Simulation summary

A neutral Ba vacancy (14-fold site) in Ba2ZrTiN4 [P4mm] (32-atom cell) was studied in optPBE-vdW (remark: doubtful), where its total spin magnetic moment of the cell equals 0.218 μB and its maximum spin magnetic moment on a single atom equals 0.030 μB.
A barium dopant on a rubidium site in CN5O2Rb [No. 1] (substitution level 1/4) was studied in r2SCAN+D3(BJ)-ATM, where its total spin magnetic moment of the cell equals 1 μB and its maximum spin magnetic moment on a single atom equals 0.187 μB.
A tungsten dopant on a vanadium site in scheelite-type O4VY (substitution level 1/4) was studied in PBEsol+U, where its total spin magnetic moment of the cell equals 1 μB and its maximum spin magnetic moment on a single atom equals 0.499 μB.
A rhenium dopant on a germanium site in thortveitite-type Ge2O7Sc2 (substitution level 1/6) was studied in DFT-PBEsol, where its total spin magnetic moment of the cell equals 1 μB.